Computed values

Ba$_3$Ta$_2$CrO$_9$ in P$\bar{3}$m1; MACE-MPA-0 (machine-learned potential) (remark: without LO-TO splitting); ω$_{max}$(Γ): 634 1/cm
Sc$_4$Ni$_3$In in R$\bar{3}$m; PBEsol; wavenumber of the lowest-lying optical phonon at the Brillouin zone centre (negative if imaginary): 18.71 1/cm
Cu$_2$SnTe$_3$ in Cmc2$_1$; PET-MAD-S 1.6 (machine-learned potential); average volume per atom: 28.8 Å³ per atom
tin monoxide (SnO) in Pmn2$_1$, [100], [001] shear strain component = +6.75%; r²SCAN+D3(BJ); hole conductivity effective mass (directional harmonic mean): 0.724 m₀; total energy per atom referenced to zero strain: 7.737 meV/atom; σ$_{shear}$: 1.914 GPa
Y₂SiCrO₈ in I-4; HSE06; computed minimum vertical band gap: 2.334 eV; hole conductivity effective mass (directional harmonic mean): 3.763 m₀
WMoSSe$_3$ in P2$_1$/m; LDA; computed minimum vertical band gap: 1.257 eV
CaMgP$_2$Te$_3$Se$_3$ in P1; r²SCAN+D3(BJ); formation energy: -0.70 eV per atom
PoPBr in P3m1; vdW-DF-cx (remark: without LO-TO splitting); ω$_{max}$(Γ): 309 1/cm
Ba$_2$Ag$_2$ZnO$_2$Te$_2$ in I4/mmm, keeping the Ba$_2$Ag$_2$ZnO$_2$Se$_2$ lattice; HSE06; mean distance to the closest neighbouring atom: 2.551 Å; mean bond length between the Te site and its 4 nearest neighbours: 2.804 Å
Ta$_3$MoC$_4$ in R$\bar{3}$m; HSE06; electronic density of states near the Fermi level (within about 0.2 eV): 0.284 states/eV per atom
TeP2O6F2 in P-3, +2% biaxial strain in the (0001) plane; optPBE-vdW; total energy per atom referenced to zero strain: 1.294 meV/atom; ⟨σ$_∥$⟩ (tension positive): 0.913 GPa
HfV$_3$O$_6$ in R$\bar{3}$; r²SCAN; computed VBM–CBM gap: 1.28 eV
Lu$_4$SnTe$_4$ in C2/m; PET-OMAD-S (machine-learned potential); formation energy: -1.01 eV per atom
FeCl$_2$F$_6$ in R$\bar{3}$, pressure: 1.5 GPa; SCAN+rVV10; magnetization M: 0.22 μB per atom
Zr2Nb4FeAs2 in Amm2; r²SCAN; average volume per atom: 17.4 Å³ per atom
Co$_2$Al$_2$Si in P$\bar{3}$m1; SCAN; electronic density of states near the Fermi level (within about 0.2 eV): 0.588 states/eV per atom
rhombohedral dysprosium oxyfluoride; PBEsol; electronic density of states near the Fermi level (within about 0.2 eV): 2.409 states/eV per atom; spin polarization around the Fermi energy: -100 %; maximum local spin moment: 4.841 Bohr magnetons
MgCd$_3$SSe$_3$ in P3m1; PBEsol (remark: without LO-TO splitting); ω$_{max}$(Γ): 299 1/cm
copper(I) telluride (Cu$_2$Te) in C2/m; PET-MAD-S 1.6 (machine-learned potential) (remark: doubtful: it includes the strain energy of another functional's geometry); formation energy: -0.06 eV per atom; vs measured: Cu2Te (phase not stated): formation enthalpy = -10 kcal/mol (298 K)
ZrSnSe$_2$S$_2$ in P$\bar{4}$, (110) biaxial strain, ε$_∥$ = +2.4%, ε$_⊥$ = 0; PBEsol; computed VBM–CBM gap: 0.94 eV
SnMoS$_3$Se in C2/m; rev-vdW-DF2; average volume per atom: 21.2 Å³ per atom
HfNi$_2$Al$_5$ in I4/mmm, -1.5% isotropic strain within the (001) plane; PBEsol; computed VBM–CBM gap: 0.00 eV
Cu$_2$MnGeSe$_4$ in Pmn2$_1$; PBEsol; formation energy: -0.24 eV per atom
Ni$_4$AgAl$_5$ in P4/mmm; LDA (VWN) (remark: doubtful); electronic density of states near the Fermi level (within about 0.2 eV): 0.368 states/eV per atom